Calculated properties

An O atom (bonded to 2 In, 1 Ga and 1 Zn; 3.90 Å from the defect) at an O vacancy holding two H (charge +2; as one H on metal and a hydroxyl; the missing O was bonded to 2 In and 1 Zn; nearest metals In at 1.8 Å, Zn at 2.5 Å, Zn at 2.7 Å, In at 2.8 Å and Zn at 3.2 Å) in amorphous In-Ga-Zn-O (In:Ga:Zn = 2:1:2) was studied in r2SCAN (remark: such values missed their lab check; a learned potential made the glass; the structure isn't a minimum in HSE06; includes a lasting rearrangement of the glass), where its quadrupole coupling C_Q of ¹⁷O equals -1.50 MHz and its field-gradient asymmetry η equals 0.16.
An O atom (bonded to 2 In and 1 Ga; 3.45 Å from the defect) at an O vacancy (charge +2; the missing O was bonded to 3 Ga; nearest metals Ga at 1.7 Å, Ga at 2.3 Å, Ga at 2.3 Å, Ga at 3.4 Å and Ga at 3.6 Å) in amorphous In-Ga-Zn-O (In:Ga:Zn = 1:4:1) was studied in HSE06 on r2SCAN geometries (remark: such values missed their lab check; a learned potential made the glass; the sign means little, as η is near 1), where its quadrupole coupling C_Q of ¹⁷O equals 4.73 MHz.
Within LAK on r2SCAN geometries, an O atom (bonded to 2 In and 2 Zn; 3.10 Å from the defect) at interstitial H (charge -1; as H on metal; nearest metals In at 1.8 Å, In at 1.9 Å, In at 2.7 Å, In at 3.0 Å and Zn at 3.2 Å) in amorphous In-Ga-Zn-O (In:Ga:Zn = 3:2:1) (remark: such values missed their lab check; a learned potential made the glass; usually not the lowest form at this charge) is found to have a quadrupole coupling C_Q of ¹⁷O of 2.71 MHz.
Within LAK on r2SCAN geometries, an O atom (bonded to 4 In; to 5 In without the defect; 2.83 Å from the defect) at an O vacancy (charge 0; the missing O was bonded to 3 In and 1 Ga; nearest metals Ga at 1.6 Å, In at 2.0 Å, In at 2.3 Å, In at 2.7 Å and Ga at 3.4 Å) in amorphous indium-gallium oxide (3:1 In:Ga) (remark: such values missed their lab check; a learned potential made the glass; it may ionize in a larger cell) is found to have a quadrupole coupling C_Q of ¹⁷O of -1.82 MHz.
An O atom (bonded to 1 In, 1 Ga and 1 Zn; 2.85 Å from the defect) at an O vacancy with one H 2.6 Å away (charge -1; as H on metal; the missing O was bonded to 2 In and 1 Zn; the metals nearest to the vacant site are In at 1.5 Å, In at 1.9 Å, Zn at 3.3 Å, Zn at 3.4 Å and Zn at 3.5 Å) in a-InGaZnO₄ (low density, 5.53 g/cc) was studied in HSE06 on r2SCAN geometries (remark: such values missed their lab check; a learned potential made the glass; the structure isn't a minimum in HSE06; metals trap two of the electrons, and in HSE06 such forms are almost never as stable as charge +1), where its quadrupole coupling C_Q of ¹⁷O equals 5.25 MHz.
An O atom (bonded to 3 Ga; 3.62 Å from the defect) at an O vacancy with one H 3.4 Å away (charge +1; as H on metal; the missing O was bonded to 2 Ga and 1 Zn; the metals nearest to the vacant site are Ga at 1.7 Å, Ga at 2.0 Å, Zn at 2.1 Å, Ga at 3.3 Å and Zn at 3.4 Å) in amorphous gallium-zinc oxide (2:1 Ga:Zn) was studied in r2SCAN (remark: such values missed their lab check; a learned potential made the glass), where its quadrupole coupling C_Q of ¹⁷O equals 4.70 MHz and its field-gradient asymmetry η equals 0.31.
An O atom (bonded to 2 In, 1 Ga and 1 Zn at 1.92 to 2.27 Å) in amorphous In-Ga-Zn oxide (In:Ga:Zn = 1:2:1) (defect-free, quenched sample 5) was studied in HSE06 on r2SCAN geometries (remark: such values missed their lab check; a learned potential made the glass), where its quadrupole coupling C_Q of ¹⁷O equals -2.79 MHz.
Within r2SCAN, an O atom (bonded to 2 Ga and 1 Zn at 1.86 to 2.06 Å) in amorphous gallium-zinc oxide (1:5 Ga:Zn) (defect-free, melt-quenched sample 4) (remark: such values missed their lab check; a learned potential made the glass) is found to have a quadrupole coupling C_Q of ¹⁷O of 4.44 MHz and a field-gradient asymmetry η of 0.75.
An O atom (bonded to 3 Ga; 2.75 Å from the defect) at an O vacancy holding two H (charge +2; as one H on metal and a hydroxyl; the missing O was bonded to 3 Ga; nearest metals Ga at 1.7 Å, Ga at 2.1 Å, Ga at 2.9 Å, Ga at 3.3 Å and Ga at 3.4 Å) in amorphous Ga₂O₃ (a-Ga₂O₃) was studied in r2SCAN (remark: such values missed their lab check; a learned potential made the glass), where its quadrupole coupling C_Q of ¹⁷O equals 6.24 MHz and its field-gradient asymmetry η equals 0.49.
Within LAK on r2SCAN geometries, an O atom (bonded to 3 In; 3.85 Å from the defect) at interstitial H (charge -1; as H on metal; nearest metals Ga at 1.7 Å, In at 1.8 Å, Ga at 2.7 Å, In at 3.1 Å and Ga at 3.3 Å) in amorphous indium-gallium oxide (1:1 In:Ga) (remark: such values missed their lab check; a learned potential made the glass; usually not the lowest form at this charge; includes a lasting rearrangement of the glass) is found to have a quadrupole coupling C_Q of ¹⁷O of 4.90 MHz.
An O atom (bonded to 2 In and 2 Zn; 3.14 Å from the defect) at an O vacancy (charge +2; the missing O was bonded to 2 In and 2 Zn; nearest metals In at 2.4 Å, In at 2.4 Å, Zn at 2.5 Å, Zn at 2.5 Å and Zn at 2.8 Å) in amorphous indium-zinc oxide (1:2 In:Zn) was studied in LAK on r2SCAN geometries (remark: such values missed their lab check; a learned potential made the glass; includes a lasting rearrangement of the glass), where its quadrupole coupling C_Q of ¹⁷O equals 2.69 MHz.
An O atom (bonded to 3 Ga and 1 Zn; 3.50 Å from the defect) at interstitial H (charge +1; as a hydroxyl; nearest metals Ga at 2.4 Å, Ga at 2.4 Å, Ga at 2.6 Å, Zn at 2.7 Å and Zn at 3.1 Å) in amorphous gallium-zinc oxide (5:1 Ga:Zn) was studied in LAK on r2SCAN geometries (remark: such values missed their lab check; a learned potential made the glass), where its quadrupole coupling C_Q of ¹⁷O equals 3.77 MHz.
Within r2SCAN, an O atom (bonded to 3 In and 1 Zn at 1.89 to 2.25 Å) in amorphous In-Ga-Zn-O (In:Ga:Zn = 3:1:1) (defect-free, melt-quenched sample 5) (remark: such values missed their lab check; a learned potential made the glass) is found to have a quadrupole coupling C_Q of ¹⁷O of 1.59 MHz and a field-gradient asymmetry η of 0.26.
An O atom (neighbours Ga at 1.84 Å (which has 4 O), Zn at 1.90 Å (4 O), In at 2.05 Å (3 O); 2.58 Å from the defect) at an O vacancy holding one H (charge -1; as H on metal; the missing O was bonded to 3 In; nearest metals In at 1.8 Å, In at 2.3 Å, In at 2.5 Å, Zn at 2.9 Å and Ga at 3.0 Å) in amorphous In-Ga-Zn-O (In:Ga:Zn = 2:3:1) was studied in LAK on r2SCAN geometries (remark: such values missed their lab check; a learned potential made the glass; metals trap two of the electrons, and in HSE06 such forms are almost never as stable as charge +1), where its quadrupole coupling C_Q of ¹⁷O equals 4.20 MHz and its field-gradient asymmetry η equals 0.49.
An O atom (bonded to 3 In and 1 Ga at 1.88 to 2.43 Å) in amorphous indium-gallium oxide (1:2 In:Ga) (defect-free, melt-quenched sample 4) was studied in HSE06 on r2SCAN geometries (remark: such values missed their lab check; a learned potential made the glass), where its quadrupole coupling C_Q of ¹⁷O equals -3.07 MHz.
Within r2SCAN, an O atom (bonded to 1 Ga and 3 Zn at 1.87 to 2.21 Å) in amorphous gallium-zinc oxide (1:1 Ga:Zn) (defect-free, melt-quenched sample 5) (remark: such values missed their lab check; a learned potential made the glass) is found to have a quadrupole coupling C_Q of ¹⁷O of -3.17 MHz and a field-gradient asymmetry η of 0.53.
An O atom (bonded to 1 In, 2 Ga and 1 Zn at 1.90 to 2.18 Å) in amorphous In-Ga-Zn-O (In:Ga:Zn = 1:3:6) (defect-free, melt-quenched sample 5) was studied in r2SCAN (remark: such values missed their lab check; a learned potential made the glass), where its quadrupole coupling C_Q of ¹⁷O equals -1.93 MHz and its field-gradient asymmetry η equals 0.57.
An O atom (bonded to 1 In and 2 Zn; 2.97 Å from the defect) at an O vacancy holding one H (charge +1; as H on metal; the missing O was bonded to 1 Ga and 3 Zn; nearest metals Zn at 1.8 Å, Zn at 2.0 Å, Zn at 2.3 Å, Ga at 2.9 Å and Zn at 3.4 Å) in amorphous In-Ga-Zn-O (In:Ga:Zn = 2:1:3) was studied in LAK on r2SCAN geometries (remark: such values missed their lab check; a learned potential made the glass), where its quadrupole coupling C_Q of ¹⁷O equals 5.05 MHz.
An O atom (bonded to 3 Ga; 2.71 Å from the defect) at interstitial H (charge -1; as H on metal; nearest metals Ga at 1.6 Å, In at 2.1 Å, Ga at 3.0 Å, Ga at 3.0 Å and Ga at 3.3 Å) in amorphous indium-gallium oxide (1:5 In:Ga) was studied in LAK on r2SCAN geometries (remark: such values missed their lab check; a learned potential made the glass; usually not the lowest form at this charge), where its quadrupole coupling C_Q of ¹⁷O equals 5.40 MHz.
Within HSE06 on r2SCAN geometries, an O atom (bonded to 2 In and 1 Zn at 1.98 to 2.15 Å) in amorphous indium-zinc oxide (5:1 In:Zn) (defect-free, melt-quenched sample 3) (remark: such values missed their lab check; a learned potential made the glass) is found to have a quadrupole coupling C_Q of ¹⁷O of 2.99 MHz.
An O atom (bonded to 4 In at 2.08 to 2.22 Å) in amorphous In-Ga-Zn-O (In:Ga:Zn = 10:1:1) (defect-free, melt-quenched sample 5) was studied in HSE06 on r2SCAN geometries (remark: such values missed their lab check; a learned potential made the glass), where its quadrupole coupling C_Q of ¹⁷O equals -1.87 MHz.
An O atom (bonded to 4 In at 2.14 to 2.22 Å) in amorphous In-Zn oxide (In:Zn = 2:1) (defect-free, quenched sample 8) was studied in r2SCAN (remark: such values missed their lab check; a learned potential made the glass), where its quadrupole coupling C_Q of ¹⁷O equals 2.03 MHz and its field-gradient asymmetry η equals 0.58.
An O atom (bonded to 4 Zn; 3.36 Å from the defect) at an O vacancy with one H 4.0 Å away (charge -1; as H on metal; the missing O was bonded to 4 Zn; the metals nearest to the vacant site are In at 1.9 Å, Zn at 2.0 Å, Zn at 2.0 Å, Zn at 2.0 Å and In at 3.2 Å) in amorphous indium-zinc oxide (1:5 In:Zn) was studied in HSE06 on r2SCAN geometries (remark: such values missed their lab check; a learned potential made the glass; it may ionize in a larger cell; metals trap two of the electrons, and in HSE06 such forms are almost never as stable as charge +1), where its quadrupole coupling C_Q of ¹⁷O equals -2.11 MHz.
An O atom (bonded to 2 Ga and 2 Zn; 2.74 Å from the defect) at an O vacancy holding two H (charge +2; as one H on metal and a hydroxyl; the missing O was bonded to 2 Ga and 1 Zn; nearest metals Ga at 1.9 Å, Ga at 1.9 Å, Ga at 2.9 Å, Zn at 3.0 Å and Zn at 3.3 Å) in amorphous gallium-zinc oxide (1:2 Ga:Zn) was studied in r2SCAN (remark: such values missed their lab check; a learned potential made the glass), where its quadrupole coupling C_Q of ¹⁷O equals 2.14 MHz and its field-gradient asymmetry η equals 0.76.
Within HSE06 on r2SCAN geometries, an O atom (bonded to 1 In and 2 Ga; 2.47 Å from the defect) at an O vacancy with one H 4.2 Å away (charge -1; as H on metal; the missing O was bonded to 1 In and 2 Ga; the metals nearest to the vacant site are Zn at 1.7 Å, In at 1.8 Å, In at 2.3 Å, In at 2.4 Å and Ga at 3.5 Å) in amorphous In-Ga-Zn-O (In:Ga:Zn = 4:1:1) (remark: such values missed their lab check; a learned potential made the glass; metals trap two of the electrons, and in HSE06 such forms are almost never as stable as charge +1) is found to have a quadrupole coupling C_Q of ¹⁷O of 4.62 MHz.
An O atom (bonded to 4 In; 2.47 Å from the defect) at interstitial H (charge +1; as a hydroxyl; nearest metals In at 2.4 Å, Zn at 2.5 Å, In at 2.6 Å, In at 2.7 Å and In at 3.0 Å) in amorphous In-Ga-Zn-O (In:Ga:Zn = 5:1:6) was studied in LAK on r2SCAN geometries (remark: such values missed their lab check; a learned potential made the glass), where its quadrupole coupling C_Q of ¹⁷O equals 2.70 MHz.
Within r2SCAN, an O atom (bonded to 2 In and 1 Zn; 3.76 Å from the defect) at interstitial H (charge -1; as a hydroxyl; nearest metals In at 2.3 Å, Zn at 2.5 Å, In at 2.5 Å, In at 2.7 Å and Zn at 3.0 Å) in amorphous In-Ga-Zn-O (In:Ga:Zn = 5:1:3) (remark: such values missed their lab check; a learned potential made the glass; metals trap two of the electrons, and in HSE06 such forms are almost never as stable as charge +1; includes a lasting rearrangement of the glass) is found to have a quadrupole coupling C_Q of ¹⁷O of 4.10 MHz and a field-gradient asymmetry η of 0.60.
Within r2SCAN, an O atom (bonded to 4 In; 2.78 Å from the defect) at interstitial H (charge -1; as H on metal; nearest metals Ga at 1.7 Å, In at 1.9 Å, In at 2.9 Å, In at 3.2 Å and Ga at 3.6 Å) in amorphous In-Ga oxide (In:Ga = 2:1) (remark: such values missed their lab check; a learned potential made the glass; usually not the lowest form at this charge) is found to have a quadrupole coupling C_Q of ¹⁷O of 2.22 MHz and a field-gradient asymmetry η of 0.20.
Within r2SCAN, an O atom (bonded to 2 In and 1 Ga at 1.86 to 2.09 Å) in amorphous In-Ga-Zn-O (In:Ga:Zn = 1:1:2) (defect-free, melt-quenched sample 8) (remark: such values missed their lab check; a learned potential made the glass) is found to have a quadrupole coupling C_Q of ¹⁷O of 5.54 MHz and a field-gradient asymmetry η of 0.35.
An O atom (bonded to 2 In and 2 Zn at 1.97 to 2.31 Å) in amorphous In-Zn oxide (In:Zn = 1:1) (defect-free, quenched sample 5) was studied in r2SCAN (remark: such values missed their lab check; a learned potential made the glass; the sign means little, as η is near 1), where its quadrupole coupling C_Q of ¹⁷O equals 2.53 MHz and its field-gradient asymmetry η equals 0.93.
Within HSE06 on r2SCAN geometries, an O atom (bonded to 2 In and 1 Ga; to 2 In, 1 Ga and 1 Zn without the defect; 2.45 Å from the defect) at an O vacancy (charge +2; the missing O was bonded to 1 In, 2 Ga and 1 Zn; nearest metals Ga at 2.1 Å, Ga at 2.3 Å, In at 2.7 Å, Ga at 3.0 Å and Zn at 3.0 Å) in amorphous In-Ga-Zn-O (In:Ga:Zn = 2:1:1) (remark: such values missed their lab check; a learned potential made the glass; includes a lasting rearrangement of the glass) is found to have a quadrupole coupling C_Q of ¹⁷O of 5.49 MHz.